Formula  Case  Theory  Remark  Average reaction energy per adsorbate (uncoated surface and gas as reference, negative = favourable) [eV]
adsorbate-free AlN(10-10)  ordered monolayer of the amine C8H19N (R-NH2 → RNH2*, R = octyl), 2.59 molecules per nm², 2 per cell  optB88-vdW on rev-vdW-DF2 geometries  not checked against measurements; protons moved, so the layer isn't quite the equation's product  -3.39